Computed values

Sc₂TiO₅ (space group Cmc2₁) by r2SCAN => electronic permittivity by r2SCAN 4.40
Ag4Sb2O5 (space group Pnna) by r2SCAN => electronic permittivity by r2SCAN 5.86
PbPr₂Si₂S₈ (space group Cc) by r2SCAN => electronic permittivity by r2SCAN 5.81
MgBeTe₂ (space group I-42d) by r2SCAN => electronic permittivity by r2SCAN 5.94
GaSiO₃ (space group P-31m) by r2SCAN => electronic permittivity by r2SCAN 3.30
Sr₂GaSbS₅ (space group Pnma) by r2SCAN => electronic permittivity by r2SCAN 6.06
Y3Ga5O12 (space group Ia-3d) by r2SCAN => electronic permittivity by r2SCAN 3.84 [measured: electronic permittivity 3.72 (garnet)]
chalcopyrite-type LiPN₂ by r2SCAN => electronic permittivity by r2SCAN 3.99
ZnBeGe₂N₄ (space group Pc) by r2SCAN => electronic permittivity by r2SCAN 5.22
beta-indium monoselenide by r2SCAN => electronic permittivity by r2SCAN 7.08 [measured: electronic permittivity 6.7 (β, in the basal plane, 298 K, Lorentz oscillator reflectance fit)]
MgInAlTe₄ (space group I-4) by r2SCAN => electronic permittivity by r2SCAN 6.91
MgGa2SiAs4 (space group I-42m) by r2SCAN => electronic permittivity by r2SCAN 10.23
Au₃PSe₄ (space group P-3m1) by r2SCAN => electronic permittivity by r2SCAN 4.86
InAlO₃ (space group P6₃/mmc) by r2SCAN => electronic permittivity by r2SCAN 3.61
Ba₂AuBi (space group Fm-3m) by r2SCAN => electronic permittivity by r2SCAN 16.85
Cu₂MgSiSeS₃ (space group Pmn2₁) by r2SCAN => electronic permittivity by r2SCAN 6.32